First-principles data

* ZrSiTe–ML PtTe2 interface: r2SCAN+rVV10 with HSE06 band edges (remark: this method failed a lab check: a barrier's change between two contacts, against spectra) n-type barrier height 0.943 eV, p-type barrier height -0.292 eV
* film of P6_3/mmc YCuO2(10-10) on C2/c SrSiO3(100), coincidence cell 2: r2SCAN+rVV10 with HSE06 band edges valence band offset (YCuO2 relative to SrSiO3) 2.47 eV, conduction band offset (YCuO2 relative to SrSiO3) -0.0577 eV
* film of Pcca BiGaO3(001) on P6_3mc GaN(11-20): r2SCAN+rVV10 with HSE06 band edges valence band offset (BiGaO3 relative to GaN) -0.328 eV, conduction band offset (BiGaO3 relative to GaN) -0.587 eV
* HoCoNi2B2 in Cmmm, (021) surface plane, without spin polarization: LDA work function Φ 4.38 eV
* P63/mmc Ti2GaC(0001) on P63mc AlN(0001)A: r2SCAN+rVV10 (remark: this method failed a lab check: work of separation) ideal work of separation (W_sep) 4.61 J m⁻²
* Im-3m Mo(100) on an Im-3m W(100) substrate, coincidence cell 4: r2SCAN+rVV10 ideal work of separation (W_sep) 8.61 J m⁻², smallest cross-interface atomic separation 2.73 angstrom, contact potential V_c -0.339 eV
* Be2GeO4 in I-42d: GGA-PBEsol computed band gap 3.84 eV
* Fm-3m Pt(100) on Fm-3m ScS(100): r2SCAN+rVV10 ideal work of separation (W_sep) 3.32 J m⁻², smallest cross-interface atomic separation 2.49 angstrom, contact potential V_c 3.14 eV
* film of Pnma CaSnO3(100) on F-43m AlSb(110): r2SCAN+rVV10 with HSE06 band edges valence band offset (CaSnO3 relative to AlSb) -3.57 eV, conduction band offset (CaSnO3 relative to AlSb) -0.914 eV
* Cd28O5S23 in P-4m2: r2SCAN+rVV10 mean atomic volume 23.0 Å³/atom
* Pnma YF3(101) on a P6_3mc CdSe(11-20) substrate: r2SCAN+rVV10 ideal work of separation (W_sep) 0.323 J m⁻², smallest cross-interface atomic separation 2.40 angstrom, interface dipole -0.262 eV
* Y3Ni2IrAl3 in P-62m, (10-10) surface, no spin: r²SCAN work function Φ 3.01 eV
* P6_3/mmc Ti(0001) on a Pnma PbBr2(001) substrate: r2SCAN+rVV10 (remark: this method failed a lab check: work of separation) ideal work of separation (W_sep) 1.85 J m⁻²
* Fm-3m CaF2(110) on a Pnma CaTiO3(100) substrate, coincidence cell 2: r2SCAN+rVV10 ideal work of separation (W_sep) 0.992 J m⁻², smallest cross-interface atomic separation 2.26 angstrom, interface dipole -0.820 eV
* NiTi2Te4 in C2/m: r²SCAN bulk elastic modulus 47 GPa
* P6_3/mmc Hf(10-10) on a P4_2/mnm ZnSb2O6(101) substrate: r2SCAN+rVV10 (remark: this method failed a lab check: work of separation) ideal work of separation (W_sep) 6.89 J m⁻²